P4132 Mo3Al2C(110) on Pm-3m Ca3SnO(110) / r²SCAN+rVV10 with HSE06 band edges (remark: this method failed a lab check: a barrier's change between two metals on one substrate) / electron barrier 0.669 eV / hole barrier -0.428 eV
hexagonal Zr(0001) on a chalcopyrite CaGeN2(001) substrate / r²SCAN+rVV10 with HSE06 band edges (remark: this method failed a lab check: a barrier's change between two metals on one substrate) / electron barrier 1.71 eV / hole barrier 2.30 eV
Si(111)/Fe3Si interface / r²SCAN with HSE06 band edges / electron barrier 0.417 eV / hole barrier 0.702 eV
Si(110)/Ru2Si interface / r²SCAN with HSE06 band edges (remark: this method failed a lab check: a barrier's change on adding atoms) / electron barrier 0.705 eV / hole barrier 0.414 eV
monolayer WSSe (S side down)/CoSi2(110) / r²SCAN+rVV10 with HSE06 band edges (remark: this method failed a lab check: a barrier's change between two contacts, against spectra) / electron barrier 0.601 eV / hole barrier 1.33 eV
monoclinic Nb2Se(001) on a sillenite Bi12GeO20(110) substrate / r²SCAN+rVV10 with HSE06 band edges (remark: this method failed a lab check: a barrier's change between two metals on one substrate) / electron barrier 0.269 eV / hole barrier 3.10 eV
cubic YMg(100) on a Ruddlesden-Popper Ca3Ti2O7(100) substrate / r²SCAN+rVV10 with HSE06 band edges (remark: this method failed a lab check: a barrier's change between two metals on one substrate) / electron barrier 0.174 eV / hole barrier 3.86 eV
Fm-3m Pt(111) on Cmce KO(111) / r²SCAN+rVV10 with HSE06 band edges (remark: this method failed a lab check: a barrier's change between two metals on one substrate) / electron barrier 3.31 eV / hole barrier 0.931 eV
InP(100)/Yb3Ge5 interface / r²SCAN with HSE06 band edges (remark: this method failed a lab check: a barrier's change between two contacts on one III–V crystal; this method failed a lab check: a barrier's change between two nitrides or other such compounds on Si or Ge) / electron barrier -0.243 eV / hole barrier 1.58 eV
ZrSi2 on AlGaSb2(001) / r²SCAN with HSE06 band edges (remark: this method failed a lab check: a barrier's change between two contacts on one III–V crystal; this method failed a lab check: a barrier's change between two nitrides or other such compounds on Si or Ge) / electron barrier 0.371 eV / hole barrier 0.477 eV
I4/mmm MoSi2(110) on R-3 MgTiO3(0001) / r²SCAN+rVV10 with HSE06 band edges (remark: this method failed a lab check: a barrier's change between two metals on one substrate) / electron barrier 1.71 eV / hole barrier 3.55 eV
Fm-3m Pd(110) on I4/m Ga2Te5(100), fit 3 / r²SCAN+rVV10 with HSE06 band edges (remark: this method failed a lab check: a barrier's change between two metals on one substrate) / electron barrier 1.04 eV / hole barrier 0.456 eV
monolayer WSi2N4/Pd(110) / r²SCAN+rVV10 with HSE06 band edges (remark: this method failed a lab check: a barrier's change between two contacts, against spectra) / electron barrier 1.04 eV / hole barrier 1.65 eV
cubic NbN(100) on a cubic GaP(110) substrate / r²SCAN+rVV10 with HSE06 band edges (remark: this method failed a lab check: a barrier's change between two metals on one substrate) / electron barrier 1.42 eV / hole barrier 0.791 eV
orthorhombic BaPd(010) on a cubic BeS(110) substrate / r²SCAN+rVV10 with HSE06 band edges (remark: this method failed a lab check: a barrier's change between two metals on one substrate) / electron barrier 0.352 eV / hole barrier 3.73 eV
orthorhombic perovskite SrRuO3(010) on a tetragonal BaTiO3(100) substrate / r²SCAN+rVV10 with HSE06 band edges (remark: this method failed a lab check: a barrier's change between two metals on one substrate) / electron barrier 1.02 eV / hole barrier 2.26 eV